Computed values

According to PBEsol+DMFT, Co₃Mn₂Pt₃ReV₃ (P1̄, triclinic) (+1.5% equibiaxial strain in (100)) has a largest lasting moment of a d shell in the paramagnet of 2.029 μB and a largest instantaneous moment of a d shell of 2.737 μB.

At the DFT-LDA level, Co₄MoPt (F4̄3m, cubic) (+3% (001) biaxial strain, out-of-plane dimension fixed) shows a net moment of 0.47 μB per atom.

At the SevenNet-0 (machine-learned potential) level, AuPdSn₆ (R3̄, rhombohedral) shows a volume of 25.6 Å³ per atom.

At the HSE06+BSE level, CaTiF6 (Fm-3m) shows a binding energy of the lowest direct exciton of 3.778 eV, an energy of the lowest bright exciton of 4.447 eV and a refractive index at 589 nm with excitons of 1.566.

According to GGA-PBEsol, RuCoNiCu2Al5 (Amm2) (-3.6% uniaxial strain along [001]) has a computed band gap of 0.00 eV.

At the rVV10 level, Pd₃S₈Sb₂ (P3̄m1, trigonal) shows a lowest optical phonon at the zone centre (negative if imaginary) of 49.34 cm⁻¹.

According to HSE, La₆Pb₂Si (Amm2, orthorhombic) has a density of states within about 0.2 eV of the Fermi level of 0.650 states/eV per atom.

At the PET-OMat-S (machine-learned potential) level, Ag₅Ni₂RuTi₂ (P4/mmm, tetragonal) shows a bulk modulus of 118 GPa.